Simulation summary

Calculations on fluorite-type LuH2 (Fm-3m) (-0.5% biaxial strain in the (111) plane) with WC yield a density of states within about 0.2 eV of the Fermi level of 0.192 states/eV per atom and a mean Fermi velocity of 7.188 10⁵ m/s.
With DFT-LDA, we obtain for TiAl3 (I4/mmm) (on the lattice of VAl3) a density of states within about 0.2 eV of the Fermi level of 0.430 states/eV per atom and a mean Fermi velocity of 4.534 10⁵ m/s.
With r2SCAN meta-GGA, we obtain for BaSrNbZrO6 (Pmmm, no. 47) a density of states within about 0.2 eV of the Fermi level of 0.257 states/eV per atom.
With DFT-LDA, we obtain for HfTaNb2N4 (Pmm2, no. 25) (-0.5% (001) biaxial strain) a density of states within about 0.2 eV of the Fermi level of 0.329 states/eV per atom, an energy relative to the unstrained cell of 1.208 meV/atom and a mean in-plane stress, positive in tension of -3.483 GPa.
Calculations on TiWO5 (Amm2, no. 38) with GGA-PBE yield a density of states within about 0.2 eV of the Fermi level of 0.082 states/eV per atom.
With r2SCAN meta-GGA, we obtain for bcc In a density of states within about 0.2 eV of the Fermi level of 0.462 states/eV per atom, an elastic constant C11 of 39.13 GPa, an elastic constant C12 of 43.16 GPa and an elastic constant C44 of 6.65 GPa.
With r2SCAN meta-GGA, we obtain for ordered Ta0.5Nb0.5P (Pmm2, no. 25) (-0.5% (010) biaxial strain) a density of states within about 0.2 eV of the Fermi level of 0.095 states/eV per atom, an energy relative to the unstrained cell of 0.928 meV/atom and a mean in-plane stress, positive in tension of -1.739 GPa.
With GGA-PBEsol, we obtain for Ti2TaCu3 (P3m1, no. 156) (at 10 GPa) a density of states within about 0.2 eV of the Fermi level of 0.986 states/eV per atom.
Calculations on ordered Sn0.5Ge0.5 (Pmna, no. 53) with WC yield a density of states within about 0.2 eV of the Fermi level of 0.106 states/eV per atom.
Calculations on delta-AuSn (+3% biaxial (10-10) strain at constant perpendicular cell length) with GGA-PBEsol yield a density of states within about 0.2 eV of the Fermi level of 0.338 states/eV per atom, a mean Fermi velocity of 11.17 10⁵ m/s and a mean in-plane stress, positive in tension of 4.958 GPa.
Calculations on WGeSi (I4mm) with SCAN yield a density of states within about 0.2 eV of the Fermi level of 0.115 states/eV per atom.
Calculations on PbGe4 (I-4m2, no. 119) with PW91 (remark: doubtful) yield a density of states within about 0.2 eV of the Fermi level of 0.149 states/eV per atom.
With GGA-PBEsol, we obtain for CoGe3Ni2Si3 (I-4m2, no. 119) (lattice parameters set to CoPd3Ni2Si3 values) a density of states within about 0.2 eV of the Fermi level of 0.245 states/eV per atom.
Calculations on LiGa (Fd-3m) with WC yield a density of states within about 0.2 eV of the Fermi level of 0.172 states/eV per atom and a mean Fermi velocity of 5.164 10⁵ m/s.
Calculations on CrZn2Te3 (Imm2, no. 44) (at 6 GPa) with GGA-PBE yield a density of states within about 0.2 eV of the Fermi level of 0.356 states/eV per atom, a spin polarisation near the Fermi level of 100 % and a largest spin moment on one atom of 3.535 μB.
With GGA-PBEsol, we obtain for ordered Sr0.5Ca0.5RuO3 (P4/mmm, no. 123) (at 4 GPa) (remark: doubtful) a density of states within about 0.2 eV of the Fermi level of 0.504 states/eV per atom and a largest spin moment on one atom of 0.855 μB.
Calculations on HfSe2 (Fm-3m, no. 225) with LAK yield a density of states within about 0.2 eV of the Fermi level of 0.210 states/eV per atom and a mean Fermi velocity of 4.301 10⁵ m/s.
Calculations on InAs (P4/mmm, no. 123) (lattice parameters set to InSb values) with r2SCAN meta-GGA yield a density of states within about 0.2 eV of the Fermi level of 0.516 states/eV per atom.
Calculations on Hf5CN4 (R-3m, no. 166) with DFT-LDA yield a density of states within about 0.2 eV of the Fermi level of 0.277 states/eV per atom.
Calculations on Pb2CoZnS4 (P4/mmm, no. 123) with WC yield a density of states within about 0.2 eV of the Fermi level of 0.578 states/eV per atom, a spin polarisation near the Fermi level of -76.89 % and a largest spin moment on one atom of 1.491 μB.
With LDA (VWN), we obtain for a sheet of TiVO4 (+0.8% in-plane biaxial strain) a density of states within about 0.2 eV of the Fermi level of 0.592 states/eV per atom, a spin polarisation near the Fermi level of 98.78 % and a largest spin moment on one atom of 0.826 μB.
With GGA-PBE, we obtain for PdPtSn8 (C222) (+3% uniaxial strain along [100], other dimensions held) (remark: doubtful) a density of states within about 0.2 eV of the Fermi level of 0.441 states/eV per atom.
Calculations on Pb2SbNbTe6 (P-3m1, no. 164) with GGA-PBE yield a density of states within about 0.2 eV of the Fermi level of 0.624 states/eV per atom.
Calculations on NbTi3Si2Ge2 (Pmmm, no. 47) with GGA-PBE yield a density of states within about 0.2 eV of the Fermi level of 0.617 states/eV per atom.